First-principles data

* Co2NiRh2CuAl6 in Pmm2, orthorhombic: LDA (remark: doubtful: it includes the strain energy of another functional's geometry) formation energy -0.72 eV per atom